Simulation summary

An O atom (bonded to 1 In, 1 Ga and 1 Zn; 3.41 Å from the defect) at an O vacancy holding one H (charge +1; as H on metal; the missing O was bonded to 1 In, 1 Ga and 1 Zn; nearest metals Ga at 2.1 Å, Zn at 2.1 Å, In at 2.7 Å, Ga at 2.7 Å and Zn at 3.1 Å) in amorphous multicomponent oxide with In, Ga and Zn cations in a mole ratio of 1:4:1 was studied in LAK on r2SCAN geometries (remark: such values missed their lab check; a learned potential made the glass), where its ¹⁷O quadrupole coupling constant (C_Q) equals 4.07 MHz.
Within r2SCAN, an O atom (bonded to 3 Ga at 1.84 to 1.98 Å) in amorphous GaZnO_x (Ga/Zn = 2/1) (defect-free, quenched sample 3) (remark: such values missed their lab check; a learned potential made the glass; the sign means little, as η is near 1) is found to have a ¹⁷O quadrupole coupling constant (C_Q) of -4.12 MHz and an electric-field-gradient (EFG) asymmetry η of 0.96.
An O atom (bonded to 1 In, 1 Ga and 1 Zn; 2.43 Å from the defect) at an O vacancy holding one H (charge -1; as H on metal; the missing O was bonded to 2 In, 1 Ga and 1 Zn; nearest metals Zn at 1.8 Å, Ga at 2.0 Å, In at 2.2 Å, In at 2.6 Å and In at 3.3 Å) in amorphous multicomponent oxide with In, Ga and Zn cations in a mole ratio of 3:2:1 was studied in r2SCAN (remark: such values missed their lab check; a learned potential made the glass; it may ionize in a larger cell; metals trap two of the electrons, and in HSE06 such forms are almost never as stable as charge +1; includes a lasting rearrangement of the glass), where its ¹⁷O quadrupole coupling constant (C_Q) equals 3.65 MHz and its electric-field-gradient (EFG) asymmetry η equals 0.09.
Within LAK on r2SCAN geometries, an O atom (bonded to 1 In and 3 Zn; 3.48 Å from the defect) at an O vacancy with one H 2.6 Å away (charge -1; as H on metal; the missing O was bonded to 3 In and 1 Zn; the metals nearest to the vacant site are In at 1.8 Å, Zn at 2.3 Å, In at 2.3 Å, In at 2.6 Å and Zn at 2.8 Å) in amorphous multicomponent oxide with In, Ga and Zn cations in a mole ratio of 2:1:3 (remark: such values missed their lab check; a learned potential made the glass; it may ionize in a larger cell; metals trap two of the electrons, and in HSE06 such forms are almost never as stable as charge +1) is found to have a ¹⁷O quadrupole coupling constant (C_Q) of -2.36 MHz.